| compound | space group | functional | result |
|---|---|---|---|
| Mo$_{3}$V$_{3}$Ge$_{2}$ | R32, rhombohedral | DFT (r2SCAN) | states at the Fermi level 0.39 per eV per atom |
| K$_{5}$As$_{3}$O$_{10}$ | P2$_{1}$2$_{1}$2$_{1}$, orthorhombic | DFT (r2SCAN) | energy above hull 0.0 meV/atom; cohesive energy 4.09 eV/atom; density 3.16 g/cm³ |
| AgCuPd$_{2}$ | P4/mmm, tetragonal | DFT (r2SCAN) | nearest neighbours (Pd–Ag) 2.75 Å; nearest neighbours (Pd–Cu) 2.75 Å |
| GeO2 | Fddd | DFT (r2SCAN) | electron mass (along c) 0.41 m_e; electron mass (along a) 0.42 m_e; electron mass (along b) 0.43 m_e |
| CoCdLiF$_{6}$ | C2/c, monoclinic | r²SCAN+U | nearest neighbours (Co–F) 1.90 Å; nearest neighbours (Li–F) 1.98 Å; nearest neighbours (Cd–F) 2.22 Å |
| Pd$_{12}$Zr$_{3}$Mg | P4/mmm, tetragonal | DFT (r2SCAN) | bulk modulus 171 GPa |
| Na3Ca3InP4 | P63mc | r²SCAN shifted to the HSE06 gap | calculated onset above band gap 0.27 eV; onset of direct absorption at 10 per μm 2.91 eV; direct absorption at 589 nm 1.6 per μm; efficiency of an ideal solar cell 0.5 μm thick by direct absorption 21.4 % |
| Y6AlTe5 | C2/m | r²SCAN+rVV10 | elastic constant (C44) 51.5 GPa; elastic constant (C55) 51.5 GPa; elastic constant (C66) 36.6 GPa; elastic constant (C15) -19.3 GPa; elastic constant (C25) 19.6 GPa; elastic constant (C35) 0.7 GPa |
| Sr3Fe2TeO9 | P-3m1 | r²SCAN+U | electron mass (in the ab plane) 2.1 m_e; electron mass (along c) 8.1 m_e |
| Nb4GaC2 | Cmcm | DFT (r2SCAN) | field gradient Vzz (Ga) 0.79 ×10²¹ V/m²; field gradient's asymmetry (Ga) 0.55; quadrupole coupling size (Ga) 3.26 MHz; highest NQR line (Ga) 1.71 MHz; field gradient Vzz (C) -0.67 ×10²¹ V/m²; field gradient's asymmetry (C) 0.09 |
| BaSrPtSi | R3m | r²SCAN+rVV10 | states at the Fermi level per eV per atom of its element (Ba 5d) 0.94; states at the Fermi level per eV per atom of its element (Sr 4d) 0.73; states at the Fermi level per eV per atom of its element (Pt 5d) 0.47; states at the Fermi level per eV per atom of its element (Si 3p) 0.95 |
| InAg$_{2}$Y$_{5}$ | I4/mcm, tetragonal | DFT (r2SCAN) | mean Bader basin volume (Y) 20.2 Å³; mean Bader basin volume (Ag) 33.9 Å³; mean Bader basin volume (In) 45.7 Å³ |
| NaTl2In3I6 | C2/m | r²SCAN+rVV10 | mean Bader charge (Na) 0.86 e; mean Bader charge (Tl) 0.58 e; mean Bader charge (In) 0.63 e; mean Bader charge (I) -0.65 e |
| Al$_{5}$AuSc$_{6}$ | Cmmm, orthorhombic | DFT (r2SCAN) | reflectance (450 nm) 51 %; reflectance (550 nm) 56 %; reflectance (633 nm) 58 %; reflectance (650 nm) 58 % |
| MoNb$_{2}$Ta | P4/mmm, tetragonal | DFT (r2SCAN) | absorption of a small sphere in water (400 to 700 nm) 12 μm²/μm³; absorption of a small sphere in water (700 to 1350 nm) 4.6 μm²/μm³ |
| In$_{3}$Y$_{2}$ | Fdd2, orthorhombic | DFT (r2SCAN) | absorption of a small sphere in water (400 to 700 nm) 16 μm²/μm³; absorption of a small sphere in water (700 to 1350 nm) 5.1 μm²/μm³ |